Computed values

formula & space group & case & functional & remark & result \\
\hline
Al/Ir-terminated IrAl(110) with one Al atom 2.2 Å below the surface replaced by P & - & - & rev-vdW-DF2 & this method missed its lab check on pure metals & E$_{subst}$ for P replacing Al, with μ(P) = E(PH$_3$, gas) − (3/2)E(H$_2$, gas) and μ(Al) = E(solid Al) per atom 1.65 eV; solute segregation energy (zero at the corresponding site 4.4 Å deep, negative where this site is more stable) -0.79 eV \\
hydroxylated bixbyite Y2O3(111), with 3.1 bridging OH per nm², after adsorbing 1.0 HF per nm² & - & 1.94 nm² cell & r²SCAN+rVV10 & from a provisional projection & arithmetic mean of the H-O ICOHP over added H atoms bonded to 1 O -9.37 eV; ICOBI_avg (H–O) for added H with 1 H–O bonds 0.83 \\
clean (100) surface of TiN & - & etch step *Ti + *NH2 + HBr(g) → *Ti-Br + NH3(g) (HBr turning NH2 into NH3; once the site has reacted with 2 HBr), 1.16 nm² cell & r²SCAN+rVV10 & - & Ti-Br distance in the product between the atoms that were meant to bond 3.93 Å \\
splitting of adsorbed Ta(NH$_3$)Cl$_5$ into adsorbed Ta(NH$_2$)Cl$_5$ and one hydrogen adatom on the nitrogen-terminated (10$\bar{1}$1) plane of epsilon-phase TaN & - & - & RPBE//rev-vdW-DF2 & this method puts whole depositions too far uphill & energy of reaction with all species adsorbed separately 0.09 eV \\
B(OH)$_2$-OSi(OH)$_3$ + NH$_3$ reaction in water (B–O cleavage, borosilicate glass cluster model) & - & 3 further explicit waters, etchant at 1 mol/L, associative path & r²SCAN-D4/SMD//B3LYP-D4 & this method missed its lab check & free energy of the product complex with respect to the isolated reactants at 25 °C 10.8 kJ mol⁻¹ \\
MoO$_2$Br$_2$* + BH$_2$* → MoO$_2$Br* + BH$_2$Br* on Mo(111) & - & - & RPBE//rev-vdW-DF2 & only an estimate, as no saddle converged; a reactant or product has no intact minimum & activation barrier from reactants adsorbed at infinite separation 1.47 eV \\
cubic CaF$_2$ & Fm$\bar{3}$m, cubic & fluorite-type structure, in tension along [111], other stresses relaxed & r2SCAN meta-GGA & past the first instability in r2SCAN & ρv² of the slowest elastic wave at 12.5% elongation 10.4 GPa \\
a-InGaZnO$_4$ (low density, 4.75 g/cc) & - & O atom (bonded to 2 Ga and 1 Zn; 2.84 Å from the defect) at an O vacancy holding one H (charge -1; as H on metal; the missing O was bonded to 2 In and 1 Ga; nearest metals Ga at 1.9 Å, In at 2.0 Å, In at 3.1 Å, Zn at 3.1 Å and In at 3.8 Å) & r2SCAN meta-GGA & not checked against measurements; a learned potential made the glass; it may ionize in a larger cell; metals trap two of the electrons, and in HSE06 such forms are almost never as stable as charge +1; without the cell's charged background, about 0.2 eV higher per unit of positive charge; with the core hole its sign may differ & initial-state O 1s core-level shift (CLS) from the mean O binding energy in the defect-free film 0.25 eV; initial-state O 1s core-level binding energy shift relative to the same atom in the defect-free structure 0.16 eV \\
GaCl$_3$ on α-quartz SiO$_2$(0001) with 9.7 geminal silanols per nm² & - & coverage 0.70 per nm², intact & r²SCAN+rVV10 & - & adsorption-induced deformation energy of the surface 0.49 eV; molecular deformation energy on adsorption 0.33 eV; interaction term of the adsorption energy, with adsorbate and surface in their deformed geometries -2.08 eV; E$_{ads}$,nl (nonlocal dispersion part of the adsorption energy) -0.31 eV; ΔZPE of adsorption 0.03 eV; highest harmonic wavenumber of the adsorbate 436 cm-1 \\
gaseous TiCl3(OSiH3)⁻ & - & doublet, anion of: trichloro(siloxo)titanium & ωB97X-D3(BJ) & - & largest Cl–Ti–O bond angle 116 ° \\
amorphous 1:3:2 indium-gallium-zinc oxide & - & O atom (bonded to 2 Ga and 1 Zn; 3.50 Å from the defect) at an O vacancy holding two H (charge 0; as two H on metals; the missing O was bonded to 2 Ga and 1 Zn; nearest metals Ga at 1.9 Å, Ga at 2.0 Å, Zn at 2.2 Å, Ga at 3.1 Å and Ga at 3.2 Å) & LAK on r²SCAN geometries & such values missed their lab check; a learned potential made the glass & ¹⁷O quadrupolar coupling constant C_Q 4.13 MHz \\
rocksalt-structured Zn$_{0.67}$Mg$_{0.33}$O with substitutional Ga (12.5% of cation sites) and charge-compensating cation vacancies (6.25% of cation sites) & - & stress-free, one quasi-random Zn23Mg16Ga6O48 cell & DFT-LDA & not checked against measurements & lattice parameter a 4.181 angstrom \\
monoclinic HfO$_2$ & - & nitrogen atom occupying an oxygen lattice site adjacent to a carbon atom occupying an oxygen lattice site, charge +1, on the O site with 3 Hf at 2.04 to 2.14 Å, atom: N with 1 C at 1.30 Å and 3 Hf at 2.12 to 2.65 Å, part of the defect & HSE06 ΔSCF on r²SCAN geometries & such values missed their lab check & N 1s XPS chemical shift vs. N on the O site (q = -1) 2.56 eV \\
(Ca, Si)-codoped w-GaN with Ca on 16.7% and Si on 16.7% of cation sites & - & (0001) film at +2% biaxial strain, one quasi-random Ga32Ca8Si8N48 cell & r2SCAN meta-GGA & not checked against measurements & electromechanical coupling factor kt² 3.4 % \\
YNiAl3 & Pnma & r2SCAN structure, axes b < a < c & HSE06 hybrid DFT & - & average carrier speed at the Fermi level 6.16 ×10⁵ m/s \\
pair of neutral Zn and Bi atoms in vacuum & - & lowest electronic state found, classical scattering by the repulsive part of the potential, Zn striking Bi at rest, by laboratory energy & scalar-relativistic r²SCAN & not checked against measurements & nuclear stopping cross section at 131 eV 229 eV Å²; nuclear stopping cross section at 394 eV 449 eV Å²; nuclear stopping cross section at 1313 eV 850 eV Å²; nuclear stopping cross section at 3939 eV 1410 eV Å² \\